Computed values

formula, symmetry, system, method, remark, result
Fe3Ga2Ge4, Cmcm, -, DFT (LDA), -, electronic density of states near the Fermi level (within about 0.4 eV) 0.610 states/eV per atom; spin polarisation in the vicinity of the Fermi level -2.62 %
Ca2RhAl3, P6_3/mmc, "neutral Al antisite on the Rh site, 36-atom cell", r2SCAN+D3(BJ)-ATM+SOC, -, electronic density of states near the Fermi level (within about 0.4 eV) 0.429 states/eV per atom
Mn2Rh3Ge, P-3m1, "neutral Rh antisite on the Ge site, 36-atom cell", mBEEF, -, electronic density of states near the Fermi level (within about 0.4 eV) 0.505 states/eV per atom; spin polarisation in the vicinity of the Fermi level 46.79 %; total magnetic moment per cell 55.14 μ_B; largest on-site spin moment 3.915 μ_B
ordered Ta0.25Nb0.75P, Cm, -, mTASK, -, electronic density of states near the Fermi level (within about 0.4 eV) 0.435 states/eV per atom
Rb2AgBr3Cl, Amm2, "neutral Ag monovacancy, 28-atom cell", rev-vdW-DF2, -, electronic density of states near the Fermi level (within about 0.4 eV) 0.497 states/eV per atom
Hf3Zr2CN4, R3m, -, DFT-PBEsol, -, electronic density of states near the Fermi level (within about 0.4 eV) 0.283 states/eV per atom
MgPt6Bi, P4/mmm, "neutral Bi vacancy, 32-atom cell", r2SCAN+SOC, -, electronic density of states near the Fermi level (within about 0.4 eV) 0.684 states/eV per atom
Hf4Zr3ScAl12, P1, -, vdW-DF3-opt2, -, electronic density of states near the Fermi level (within about 0.4 eV) 0.599 states/eV per atom
NbNi9Cu2, P4/mmm, -, optPBE-vdW, -, electronic density of states near the Fermi level (within about 0.4 eV) 1.145 states/eV per atom; spin polarisation in the vicinity of the Fermi level -32.47 %; largest on-site spin moment 0.521 μ_B
Fe4CoAl, P4/mmm, "neutral Fe monovacancy (14-fold site), 24-atom cell", DFT-PBEsol, -, electronic density of states near the Fermi level (within about 0.4 eV) 0.997 states/eV per atom; spin polarisation in the vicinity of the Fermi level 6.66 %; total magnetic moment per cell 35.84 μ_B; largest on-site spin moment 2.589 μ_B
PtPdNi3, C2/m, "neutral Pd antisite on the Ni site (next to 10 Ni and 2 Pt), 30-atom cell", DFT (LDA), -, electronic density of states near the Fermi level (within about 0.4 eV) 1.593 states/eV per atom; spin polarisation in the vicinity of the Fermi level -47.30 %; total magnetic moment per cell 14.74 μ_B; largest on-site spin moment 0.731 μ_B
CaAuF4, I4/mcm, "neutral Au monovacancy, 24-atom cell", r2SCAN+D3(BJ)-ATM+SOC, "doubtful: the average over energy may be far from the value at the Fermi level itself, and can even change the other way", electronic density of states near the Fermi level (within about 0.4 eV) 0.317 states/eV per atom
Ba6Pt2Au, P-31m, "neutral Pt monovacancy, 27-atom cell", SG4, -, electronic density of states near the Fermi level (within about 0.4 eV) 0.749 states/eV per atom
TaSi2, P3212, -, r2SCAN+D3(BJ), -, electronic density of states near the Fermi level (within about 0.4 eV) 0.282 states/eV per atom
SrPd2Ga, R-3m, -, DFT-HSE06, -, electronic density of states near the Fermi level (within about 0.4 eV) 0.341 states/eV per atom
Ti5Se4, I4/m, "Y atom occupying a Ti lattice site (12-fold site), 1 in 15", DFT-PBEsol, -, electronic density of states near the Fermi level (within about 0.4 eV) 0.797 states/eV per atom